{"formula": "monoclinic ordered GeS0.5Se0.5", "sg": "P2_1/m", "xc": "rev-vdW-DF2", "lattice constant a [Å]": 4.359, "lattice constant b [Å]": 3.790, "lattice constant c [Å]": 10.79, "density [g/cm³]": 4.776, "mean distance to the nearest neighbour [Å]": 2.492, "β of the conventional cell [°]": 90.70}
{"formula": "orthorhombic YSc2N3", "sg": "Immm", "case": "N-site C (C_{N}) (site 2 of 2), 16.7% C doping", "xc": "PBEsol", "lattice constant a [Å]": 3.270, "lattice constant b [Å]": 4.619, "lattice constant c [Å]": 9.868, "mean distance from the doped site to its 6 nearest neighbours [Å]": 2.348, "change in volume per atom [%]": 1.652}
{"formula": "rhombohedral InAlAsSb", "sg": "R3m", "case": "As-site Si (Si_{As}), 14.3% Si doping", "xc": "r2SCAN", "lattice constant a [Å]": 3.916, "lattice constant c [Å]": 20.89, "mean distance from the doped site to its 6 nearest neighbours [Å]": 2.688, "change in volume per atom [%]": -0.382}
{"formula": "trigonal ordered GaP0.25As0.75", "sg": "P3m1", "case": "Ga-site Al (Al_{Ga}) (site 3 of 4), sublattice concentration 1/16", "xc": "PBE", "lattice constant a [Å]": 4.010, "lattice constant c [Å]": 13.20, "mean distance from the doped site to its 4 nearest neighbours [Å]": 2.445, "change in volume per atom [%]": -0.014}
{"formula": "cubic ruthenium", "sg": "Fm-3m", "case": "substitutional Rh dopant (Rh_{Ru}), sublattice concentration 1/27", "xc": "PBEsol", "lattice constant a [Å]": 3.768, "mean distance from the doped site to its 12 nearest neighbours [Å]": 2.675, "change in volume per atom [%]": 0.022}
{"formula": "Si3C", "sg": "Imm2", "case": "B substituting for Si (site 1 of 3), 3.33% B", "xc": "r2SCAN", "lattice constant a [Å]": 3.343, "lattice constant b [Å]": 11.51, "lattice constant c [Å]": 6.035, "mean distance from the doped site to its nearest neighbour [Å]": 1.716, "change in volume per atom [%]": -2.421}
{"formula": "Cs2BiSbO4", "sg": "C2", "case": "N substituting for O (next to 1 Sb), 6.25% N", "xc": "PBE", "lattice constant a [Å]": 8.417, "lattice constant b [Å]": 9.980, "lattice constant c [Å]": 5.918, "mean distance from the doped site to its nearest neighbour [Å]": 2.014, "change in volume per atom [%]": 1.065}
{"formula": "cubic ordered LiBr0.75Cl0.25", "sg": "Pm-3m", "case": "Br-site O (O_{Br}), sublattice concentration 1/12", "xc": "PBE", "lattice constant a [Å]": 5.348, "mean distance from the doped site to its 6 nearest neighbours [Å]": 1.973, "change in volume per atom [%]": -4.274}